Simulation summary

Compound & Space group & Functional & Result \\
\hline
Ba3CaPb2O8 & P-3m1 & hybrid DFT (HSE06) & volume 18.5 Å3/atom \\
B2CS & I-42d & hybrid DFT (HSE06) & theoretical lowest direct bandgap 2.237 eV; hole eff. mass (directional harmonic avg.) 0.325 m_0 \\